Relaxed structures from a DFT study of interstitial Si in SiC (F-43m); 3C polytype

They can include metastable forms, forms that only their symmetry keeps from distorting, and reference structures, such as a clean host or a free molecule. Many lattices were held, and may come from another functional. Learned potentials proposed many of the starting structures, and made any amorphous part.

A supercell with the defect (45 C and 46 Si atoms, charge +4), relaxed in r2SCAN:
91
Lattice="6.535 6.535 -4.3567 -6.535 4.3567 -6.535 -6.535 4.3567 6.535" pbc="T T T"
C -1.091 9.8 -9.806
Si -0.027 8.72 -8.702
Si -2.19 10.878 -8.74
C -1.092 7.62 -7.623
C -3.262 9.812 -7.616
C 1.099 9.794 -7.633
Si -4.391 10.86 -6.567
Si -4.37 6.56 -6.534
Si 0.016 6.558 -6.536
Si -2.189 8.693 -6.549
Si 2.169 8.719 -6.506
Si 0.01 10.883 -6.546
C -5.432 5.435 -5.459
C -1.069 9.771 -5.468
C -5.478 14.179 -5.468
C -1.069 5.476 -5.429
C -3.27 7.623 -5.44
C 1.095 7.622 -5.441
C -5.44 9.811 -5.435
C -3.232 12.016 -5.411
Si -6.524 6.536 -4.383
Si 2.182 6.531 -4.355
Si 6.509 6.549 -4.353
Si -4.375 8.694 -4.361
Si 0.013 8.688 -4.351
Si -2.178 10.683 -4.358
Si -6.56 10.879 -4.365
Si -4.565 13.07 -4.358
Si -4.382 4.387 -4.329
Si 0.014 4.369 -4.343
Si -2.175 6.557 -4.341
C -7.605 5.424 -3.3
C -3.252 5.435 -3.28
C 1.092 5.448 -3.265
C -5.458 7.608 -3.259
C -1.083 7.627 -3.258
C 3.264 7.627 -3.272
C -7.636 9.789 -3.259
C 1.076 9.814 -3.28
C -1.069 3.286 -3.237
C -3.289 9.771 -3.248
C -5.479 11.961 -3.247
Si -8.714 6.534 -2.388
Si 0.015 2.179 -2.15
Si 2.176 4.36 -2.179
Si -4.332 6.536 -2.192
Si 0.001 6.528 -2.175
Si -6.507 8.74 -2.209
Si -2.173 8.69 -2.163
Si 2.163 8.705 -2.203
Si -8.71 10.915 -2.196
Si -4.367 10.882 -2.17
Si -2.175 4.372 -2.149
Si 0.029 10.861 -2.148
C -1.091 1.095 -1.088
C -3.261 3.266 -1.087
C 1.092 3.278 -1.085
C -5.415 5.425 -1.11
C -1.085 5.454 -1.082
C -7.659 7.59 -1.056
C -3.267 7.618 -1.089
C 1.095 7.634 -1.082
C -9.824 9.833 -1.113
C -5.454 9.792 -1.082
C -1.102 9.814 -1.099
C -3.29 11.96 -1.058
Si -2.177 2.179 0.001
Si -4.33 4.343 0.006
Si -0.002 4.36 -0.005
Si -8.713 6.535 0
Si -6.326 6.535 0.001
Si -2.176 6.535 0.001
Si -4.328 8.725 -0.001
Si -0.024 8.705 -0.014
Si -8.714 8.923 -0.002
Si -2.174 10.88 0.029
C -1.082 3.267 1.085
C -7.658 5.479 1.055
C -3.266 5.45 1.087
C -9.769 7.589 1.054
C -5.416 7.643 1.108
C -1.094 7.624 1.089
C -3.264 9.801 1.094
Si -2.172 4.366 2.15
Si -4.328 6.536 2.193
Si -2.179 8.713 2.177
Si -8.713 6.533 2.388
C -3.289 3.286 3.234
C -5.454 5.456 3.259
C -3.264 7.634 3.271
Si -4.367 4.365 4.345

A supercell with the defect (45 C and 46 Si atoms, charge +4), relaxed in HSE06:
91
Lattice="6.535 6.535 -4.3567 -6.535 4.3567 -6.535 -6.535 4.3567 6.535" pbc="T T T"
C -1.091 9.8 -9.806
Si -0.027 8.719 -8.702
Si -2.19 10.878 -8.74
C -1.092 7.619 -7.623
C -3.262 9.813 -7.615
C 1.1 9.793 -7.634
Si -4.39 10.861 -6.566
Si -4.37 6.56 -6.534
Si 0.016 6.558 -6.536
Si -2.189 8.692 -6.549
Si 2.17 8.719 -6.506
Si 0.01 10.882 -6.547
C -5.431 5.434 -5.46
C -1.069 9.77 -5.468
C -5.478 14.179 -5.468
C -1.068 5.476 -5.428
C -3.27 7.623 -5.439
C 1.095 7.622 -5.441
C -5.44 9.811 -5.435
C -3.231 12.017 -5.41
Si -6.523 6.535 -4.383
Si 2.183 6.531 -4.355
Si 6.509 6.549 -4.353
Si -4.375 8.694 -4.361
Si 0.013 8.688 -4.352
Si -2.178 10.683 -4.358
Si -6.56 10.878 -4.364
Si -4.566 13.069 -4.358
Si -4.381 4.386 -4.33
Si 0.014 4.369 -4.343
Si -2.175 6.558 -4.34
C -7.605 5.424 -3.301
C -3.252 5.434 -3.28
C 1.092 5.449 -3.264
C -5.458 7.607 -3.258
C -1.083 7.628 -3.258
C 3.264 7.628 -3.271
C -7.637 9.788 -3.259
C 1.075 9.814 -3.28
C -1.069 3.286 -3.237
C -3.29 9.771 -3.248
C -5.479 11.96 -3.247
Si -8.715 6.534 -2.389
Si 0.015 2.18 -2.15
Si 2.176 4.361 -2.178
Si -4.332 6.535 -2.193
Si 0.002 6.529 -2.175
Si -6.508 8.739 -2.208
Si -2.174 8.69 -2.162
Si 2.162 8.706 -2.203
Si -8.71 10.915 -2.196
Si -4.368 10.882 -2.17
Si -2.175 4.373 -2.149
Si 0.028 10.863 -2.149
C -1.091 1.096 -1.089
C -3.261 3.266 -1.088
C 1.092 3.278 -1.085
C -5.415 5.424 -1.111
C -1.085 5.454 -1.082
C -7.66 7.588 -1.055
C -3.267 7.617 -1.088
C 1.096 7.635 -1.082
C -9.824 9.833 -1.113
C -5.455 9.791 -1.081
C -1.103 9.815 -1.1
C -3.29 11.959 -1.058
Si -2.177 2.179 0.001
Si -4.33 4.343 0.005
Si -0.001 4.361 -0.005
Si -8.713 6.535 0
Si -6.325 6.534 0
Si -2.176 6.535 0.001
Si -4.328 8.725 -0.001
Si -0.024 8.706 -0.014
Si -8.714 8.923 -0.002
Si -2.174 10.88 0.029
C -1.082 3.267 1.086
C -7.66 5.48 1.053
C -3.267 5.45 1.087
C -9.768 7.588 1.053
C -5.416 7.644 1.109
C -1.094 7.624 1.089
C -3.264 9.802 1.095
Si -2.173 4.366 2.15
Si -4.328 6.536 2.193
Si -2.179 8.713 2.177
Si -8.713 6.533 2.389
C -3.29 3.287 3.234
C -5.455 5.457 3.258
C -3.264 7.635 3.272
Si -4.368 4.365 4.344

A supercell with the defect (45 C and 46 Si atoms, charge +4), relaxed in PBEsol:
91
Lattice="6.535 6.535 -4.3567 -6.535 4.3567 -6.535 -6.535 4.3567 6.535" pbc="T T T"
C -1.09 9.799 -9.807
Si -0.027 8.719 -8.701
Si -2.19 10.878 -8.74
C -1.092 7.618 -7.622
C -3.261 9.813 -7.615
C 1.101 9.792 -7.635
Si -4.388 10.863 -6.564
Si -4.37 6.561 -6.534
Si 0.016 6.558 -6.536
Si -2.189 8.692 -6.549
Si 2.17 8.719 -6.506
Si 0.011 10.881 -6.548
C -5.43 5.434 -5.461
C -1.066 9.768 -5.471
C -5.48 14.182 -5.471
C -1.066 5.477 -5.426
C -3.27 7.622 -5.439
C 1.096 7.621 -5.44
C -5.44 9.811 -5.434
C -3.235 12.013 -5.414
Si -6.522 6.535 -4.384
Si 2.183 6.532 -4.354
Si 6.509 6.549 -4.353
Si -4.377 8.692 -4.36
Si 0.013 8.688 -4.351
Si -2.179 10.679 -4.358
Si -6.561 10.877 -4.364
Si -4.57 13.069 -4.359
Si -4.379 4.384 -4.332
Si 0.015 4.37 -4.342
Si -2.175 6.558 -4.34
C -7.602 5.421 -3.303
C -3.25 5.434 -3.281
C 1.093 5.45 -3.263
C -5.459 7.606 -3.258
C -1.083 7.628 -3.257
C 3.265 7.629 -3.271
C -7.638 9.787 -3.259
C 1.074 9.815 -3.281
C -1.067 3.289 -3.236
C -3.292 9.768 -3.245
C -5.481 11.957 -3.245
Si -8.715 6.534 -2.392
Si 2.177 4.362 -2.177
Si -4.331 6.535 -2.194
Si 0.003 6.53 -2.174
Si -6.511 8.736 -2.206
Si -2.174 8.69 -2.162
Si 2.161 8.707 -2.204
Si -8.71 10.915 -2.196
Si -4.369 10.88 -2.169
Si 0.026 10.865 -2.151
Si 0.016 2.181 -2.149
Si -2.174 4.374 -2.149
C -1.091 1.097 -1.089
C -3.26 3.266 -1.088
C 1.093 3.28 -1.085
C -5.413 5.421 -1.114
C -1.084 5.455 -1.081
C -7.657 7.592 -1.058
C -3.268 7.616 -1.088
C 1.096 7.635 -1.082
C -9.827 9.835 -1.116
C -5.455 9.79 -1.08
C -1.104 9.815 -1.1
C -3.293 11.956 -1.056
Si -2.176 2.18 0.001
Si -4.33 4.343 0.005
Si -0.001 4.362 -0.004
Si -8.714 6.535 0
Si -6.323 6.534 0
Si -2.176 6.535 0.001
Si -4.328 8.725 -0.001
Si -0.025 8.706 -0.015
Si -8.715 8.926 -0.003
Si -2.174 10.88 0.03
C -1.081 3.268 1.085
C -7.656 5.476 1.056
C -3.267 5.451 1.087
C -9.772 7.591 1.056
C -5.414 7.646 1.111
C -1.094 7.624 1.089
C -3.263 9.801 1.095
Si -2.173 4.366 2.15
Si -4.328 6.537 2.194
Si -2.178 8.713 2.177
Si -8.713 6.532 2.392
C -3.293 3.289 3.231
C -5.456 5.459 3.258
C -3.264 7.636 3.272
Si -4.369 4.366 4.343

A supercell with the defect (45 C and 46 Si atoms, charge +4), relaxed in RPBE:
91
Lattice="6.535 6.535 -4.3567 -6.535 4.3567 -6.535 -6.535 4.3567 6.535" pbc="T T T"
C -1.091 9.799 -9.807
Si -0.027 8.719 -8.701
Si -2.19 10.878 -8.74
C -1.092 7.618 -7.622
C -3.261 9.813 -7.615
C 1.101 9.792 -7.634
Si -4.389 10.862 -6.565
Si -4.37 6.56 -6.533
Si 0.016 6.558 -6.536
Si -2.189 8.692 -6.549
Si 2.17 8.719 -6.506
Si 0.011 10.881 -6.548
C -5.431 5.434 -5.461
C -1.066 9.769 -5.471
C -5.48 14.182 -5.471
C -1.066 5.477 -5.426
C -3.27 7.623 -5.439
C 1.096 7.621 -5.44
C -5.44 9.811 -5.434
C -3.236 12.012 -5.415
Si -6.523 6.535 -4.384
Si 2.183 6.532 -4.354
Si 6.509 6.549 -4.353
Si -4.376 8.693 -4.361
Si 0.013 8.688 -4.351
Si -2.179 10.68 -4.358
Si -6.561 10.877 -4.364
Si -4.569 13.069 -4.359
Si -4.38 4.385 -4.331
Si 0.015 4.37 -4.342
Si -2.175 6.558 -4.34
C -7.602 5.421 -3.303
C -3.251 5.434 -3.281
C 1.093 5.45 -3.263
C -5.459 7.606 -3.258
C -1.083 7.628 -3.257
C 3.265 7.629 -3.271
C -7.638 9.788 -3.259
C 1.075 9.815 -3.281
C -1.067 3.289 -3.236
C -3.292 9.769 -3.245
C -5.481 11.957 -3.245
Si -8.715 6.534 -2.392
Si 2.177 4.362 -2.177
Si -4.332 6.535 -2.194
Si 0.003 6.53 -2.174
Si -6.509 8.737 -2.207
Si -2.174 8.69 -2.162
Si 2.162 8.706 -2.204
Si -8.71 10.915 -2.196
Si -4.369 10.88 -2.169
Si 0.027 10.864 -2.151
Si 0.015 2.181 -2.15
Si -2.175 4.373 -2.149
C -1.091 1.096 -1.089
C -3.26 3.266 -1.088
C 1.093 3.28 -1.085
C -5.413 5.421 -1.114
C -1.085 5.455 -1.082
C -7.655 7.593 -1.06
C -3.268 7.617 -1.088
C 1.096 7.635 -1.082
C -9.827 9.835 -1.116
C -5.455 9.79 -1.08
C -1.104 9.815 -1.1
C -3.293 11.956 -1.057
Si -2.176 2.18 0.001
Si -4.33 4.343 0.006
Si -0.001 4.362 -0.004
Si -8.714 6.535 0
Si -6.323 6.534 0
Si -2.176 6.535 0.001
Si -4.328 8.725 -0.001
Si -0.025 8.706 -0.015
Si -8.714 8.925 -0.003
Si -2.174 10.88 0.03
C -1.081 3.268 1.085
C -7.655 5.475 1.058
C -3.267 5.451 1.087
C -9.773 7.592 1.057
C -5.415 7.646 1.111
C -1.094 7.625 1.089
C -3.264 9.802 1.095
Si -2.172 4.366 2.15
Si -4.328 6.536 2.194
Si -2.179 8.713 2.177
Si -8.713 6.532 2.391
C -3.292 3.289 3.232
C -5.456 5.459 3.258
C -3.264 7.636 3.272
Si -4.369 4.366 4.343
